Calculated properties

Crystal & Symmetry & Method & Work function [eV] \\
\hline
ordered Ba0.5Sr0.5AgO2 (100) & P4/mmm & r²SCAN & 5.2 \\